formula & symmetry & system & functional & remark & result \\
\hline
copper & #225 & kink in the [1$\bar{1}$0]-directed step bounding the (110) terrace, unreconstructed, from the vicinal (10 11 -2) surface with kinks 10.1 Å apart and terraces 9.4 Å wide, for the Cu atom with 6 neighbours within 3.03 Å & PBEsol & - & outward displacement from the bulk site (normal to the vicinal surface) -0.16 Å; mean change in its bond lengths from the bulk -2.9 %; centre of its occupied d states (relative to the Fermi level) -2.33 eV \\
reactant-side complex (gas-phase ligand exchange, SiH$_2$(OCH$_3$)$_2$ + AlH$_3$ → SiH$_3$OCH$_3$ + AlH$_2$(CH$_3$O)) & - & singlet & r2SCAN-D4//ωB97X-D3(BJ) & not checked against measurements & enthalpy at 298 K relative to the separated reactants -95.1 kJ/mol \\
monoclinic zirconium dioxide & - & (Ge$_\text{Zr}$ + F$_\text{O}$) complex, in its lowest form at each charge & HSE06 & not checked against measurements & relaxation volume (charge +1, Fermi level at the valence band top) -0.8 Å³; relaxation volume (charge +1, Fermi level at the conduction band bottom) -1.4 Å³; slope of the formation energy with tensile biaxial strain in the (001) plane (charge +1, Fermi level at the valence band top) 149 meV/%; slope of the formation energy with tensile strain under uniaxial stress along [100] (charge +1, Fermi level at the valence band top) 48 meV/% \\
CH$_3$C(C)NC adsorbed on the AlCl-precovered (3.3 nm⁻²), Al/Co-terminated CoAl(110) surface & - & 0.91 nm² cell & optB88-vdW//rev-vdW-DF2 & the same calculation in rev-vdW-DF2 missed its lab check on clean surfaces & formation energy (against CH4(g), NH3(g) and H2(g)) 4.45 eV \\
amorphous In-Zn oxide (In:Zn = 1:3) & - & In atom (neighbours O at 2.07, 2.08, 2.17, 2.23 and 2.24 Å; nearest metal Zn at 3.08 Å; 3.94 Å from the defect) at an O vacancy (charge +2; the missing O was bonded to 3 In and 1 Zn; nearest metals In at 2.0 Å, Zn at 2.3 Å, In at 2.4 Å, In at 2.7 Å and In at 3.5 Å) & r2SCAN & not checked against measurements; a learned potential made the glass; includes a lasting rearrangement of the glass; without the cell's charged background, about 0.2 eV higher per unit of positive charge; with the core hole its sign may differ & initial-state In 1s binding-energy shift (relative to its element's mean in the defect-free film) 0.00 eV; initial-state In 1s binding-energy shift (relative to the same atom without the defect) 0.57 eV \\
structurally amorphous Ti$_{54}$Si$_{36}$C$_{10}$ & - & melt-quenched, atoms at rest & r2SCAN + Kubo-Greenwood on PBEsol geometries & this method missed its lab check on glasses; some light atoms bonded to each other; a learned potential made the glass & residual resistivity 209 μΩ cm \\
tetragonal STO & #140 & Cr$_\text{Ti}$, net spin 2 μB at charge 0 and 3 μB at charge -1 & r2SCAN & depends on the cell's size; may include a distortion of the host itself; such energies were too low in their lab check & vertical emission energy if radiative (electron capture at charge 0) 0.40 eV; vertical photoionization energy (electron release from charge -1) 2.17 eV; vertical emission energy if radiative (hole capture at charge -1) 0.14 eV; vertical photoionization energy (hole release from charge 0) 1.90 eV \\
Co(Me-amd)2/O$_2$ thermal ALD of Co on Co(0001) & - & doses: 10 Pa for 2 s then 100 Pa for 10 s, with 5 s purges, Me-amd: N,N'-dimethylacetamidinate & a mean-field microkinetic model on r2SCAN+rVV10//rev-vdW-DF2 (worse than guessing on published processes) & this model missed its lab check; the growth of metal is probably false, as such processes give oxides; the model has no sink for the precursor's carbon, so any that stays limits growth; no sign that the precursor is stable; the precursor may be bound too weakly, as this method favours another spin; saturation is unsure, as dense layers rebuild the surface & highest temperature of the ALD window (scanned from 50 to 400 °C) 400 °C \\
α-quartz SiO2 & P3221 & C on O's site next to interstitial K, charge 0, spin 1/2, about C1 symmetry, nucleus: C with 3 Si at 1.82 to 1.84 Å, part of the defect and with the most spin & r2SCAN on HSE06 geometries & in a test radical the isotropic part was over 25% off the all-electron value & isotropic ¹³C hyperfine coupling a 117 MHz; axial ¹³C hyperfine coupling b (A∥ = a + 2b) 69.4 MHz \\
Al3Ti & I4/mmm & interstitial C next to a vacancy of Al, vacancy on the 4d Al site, D022 structure & PBEsol & not checked against measurements & formation energy relative to that of C's most stable site (extreme Al-rich limit, where a native defect costs no energy) 2.46 eV; formation energy relative to that of C's most stable site (extreme Ti-rich limit, where a native defect costs no energy) 1.84 eV; formation energy relative to that of C's most stable site (chemical potentials midway between their two extremes) 2.15 eV \\
molybdenum monocarbide & #187 & Cd$_\text{i}$ & r2SCAN & not checked against measurements; it pushes an atom of C off its site & solution energy (against bulk Cd) 12.30 eV \\
the reaction Ir(EtCp)(chd)* → Ir(chd)* + (EtCp)* on Ir(111) precovered with 7.4 O per nm² & - & 1.61 nm² cell, chd: 1,3-cyclohexadiene & optB88-vdW//rev-vdW-DF2 & the same calculation in rev-vdW-DF2 missed its lab check on clean surfaces' barriers; includes a transfer of charge that depends on the cell, and is probably overstated; an adsorbed state may be short-lived; only an estimate, as no saddle converged & activation barrier from the adsorbed reactant 0.68 eV \\
theta-aluminum oxide & - & V$_\text{O}$, on the O site with 3 Al neighbours at a mean 1.83 Å, net spin 0 μB at charge +2 and 1 μB at charge +1 & r2SCAN & one charge is never the lowest (negative U); one vibration describes it poorly; from an extrapolated curve; such barriers missed their lab check, and real ones can be far lower & classical capture barrier from the configuration-coordinate curves (electron capture at charge +2) 0.24 eV \\
reaction Si2Cl6* → 2 SiCl3* on Ni/Si-terminated NiSi(111) precovered with 7.8 Ni per nm² & - & 1.16 nm² cell & harmonic transition-state theory on RPBE//rev-vdW-DF2 & the path may rise further; only an estimate, as no saddle converged; may be too fast, as any rise to the separated fragments isn't counted & log10 of the reaction probability per collision from the gas (300 °C) -10.1 \\
reaction Ni(acac)2(g) + 23/2 O2(g) → Ni(s) + 10 CO2(g) + 7 H2O(g) & - & acac: acetylacetonate & ωB97M-V with measured sublimation enthalpies & this method missed its lab check & reaction enthalpy at 298 K -49.55 eV \\
ZrO$_2$ (polar orthorhombic Pca2₁) doped with Sr on 6.25% of the cation sublattice and charge-balanced by vacancies on 3.12% of O sites & - & clamped to the polar phase's (001) plane at -2% biaxial strain, in its own lowest orientation, one quasi-random Zr30Sr2O62 cell & HSE06 on r2SCAN+rVV10 geometries & not checked against measurements & highest filled level relative to the polar Pca21 film's (aligned at the anions) -0.04 eV; lowest empty level relative to the polar Pca21 film's (aligned at the anions) -0.07 eV \\
the reaction MoF6* → MoF5* + F* on Si-terminated Mo3Si(110) precovered with 14.8 F per nm² & - & 1.35 nm² cell & optB88-vdW//rev-vdW-DF2 & the same calculation in rev-vdW-DF2 missed its lab check on clean surfaces' barriers; the surface itself rearranges; the layer has a lower arrangement that the search missed; the saddle has no imaginary mode on a rigid slab; the layer rearranges into a higher form than its reference, and a lower one may exist; may include a further rebuilding of the surface & activation barrier from the adsorbed reactant 0.51 eV \\
gaseous BH2(NHMe) & - & name: (methylamino)borane & binary-encounter-Bethe (BEB) theory on G0W0 levels//ωB97X-D3(BJ) & not checked against measurements & total electron-impact ionization cross section at 100 eV 7.87 Å²; total electron-impact ionization cross section at 200 eV 6.21 Å²; total electron-impact ionization cross section at 500 eV 3.63 Å²; total electron-impact ionization cross section at 1000 eV 2.19 Å² \\
C substituting for Te beside an empty Te site in the other Te sublayer of an unsupported 2H-MoTe$_2$ monolayer & - & - & r2SCAN+rVV10 & not checked against measurements & formation energy when neutral (from graphite and solid Te) 3.61 eV \\
tungsten & #229 & ordered alloy with ruthenium at a site fraction x = 1/16 on the tungsten sublattice, neutral W15Ru cell of symmetry Pm-3m, in tension along [100], other stresses relaxed & PBEsol & - & true tensile stress (at 1% tensile strain) 3.82 GPa; true tensile stress (at 2.5% tensile strain) 9.04 GPa; true tensile stress (at 5% tensile strain) 16.4 GPa; true tensile stress (at 7.5% tensile strain) 22.2 GPa; true tensile stress (at 10% tensile strain) 25.3 GPa; true tensile stress (at 12.5% tensile strain) 25.9 GPa \\
Zn4/Ta(110) & - & lowest flat-lying form & r2SCAN+rVV10 & - & shortest Zn-Zn distance within the cluster 2.65 Å; shortest distance to a surface Ta atom 2.63 Å; net Bader charge on the cluster -1.04 e; net Hirshfeld spin moment on the cluster 0.0 μB; adhesion energy against the free cluster frozen in this shape (positive if bound) 7.94 eV \\
the gas-phase reaction [La(NHMe)3]2 → 2 La(NHMe)3 & - & - & a collision-limit estimate on r2SCAN-D4//PBE0-D3(BJ) & not checked against measurements & log10 of an upper bound on the high-pressure rate constant in s⁻¹ (200 °C) -2.3; log10 of an upper bound on the high-pressure rate constant in s⁻¹ (300 °C) 1.4 \\
Ni$_2$Al$_3$ & #164 & vacancy-mediated Mg diffusion, starting from Mg on Ni's site and a vacancy of Ni, whose lowest pair has Mg moved to Al's site & RPBE on r2SCAN geometries & not checked against measurements; an upper bound; activation energies built on it missed their lab check & migration barrier (within the (001) plane) 2.15 eV; upper bound on the migration barrier (in all three dimensions) 2.92 eV; top of the highest hop in which the guest moves (above the lowest guest-vacancy pair) 1.39 eV \\
Si$_{28}$B$_6$P$_4$O$_{75}$ model of BPSG with three B and two P for every 14 Si & - & reaction B-O + CH3OH → B-OCH3 + H-O of one molecule with one B-O bond, at one 1.35 Å bond picked for a low product, with the attacked B bonded to 3 O, and the leaving O to 1 B and 1 Si at an angle of 155° to the bond & rev-vdW-DF2 on r2SCAN+rVV10 geometries & the same calculation in r2SCAN+rVV10 missed its lab check on reaction energies; the glass is a bond-switching model; other bonds change too & reaction energy (from the free gas and the empty glass, negative if favourable) -0.77 eV \\